crystal	symmetry	case	method	result
tetragonal HfO2	-	+5.4% shear strain between [001] and [110]	TPSS	strain-induced change in total energy 3.496 meV atom⁻¹; shear stress τ 1.858 GPa
Al4As3Sb	Pmm2	-0.5% biaxial strain in the (001) plane	PET-OMAD-S (machine-learned potential)	strain-induced change in total energy 0.340 meV atom⁻¹; average in-plane stress (σxx + σyy)/2 (tensile > 0) -0.451 GPa
rhombohedral Sb2Te3	R-3m	+3.6% shear strain between [1-100] and [11-20]	r²SCAN+D4	strain-induced change in total energy 3.746 meV atom⁻¹; shear stress τ 1.008 GPa
CdZn6S7	R3m	+1.8% shear strain between [11-20] and [0001]	r2SCAN	strain-induced change in total energy 0.544 meV atom⁻¹; shear stress τ 0.477 GPa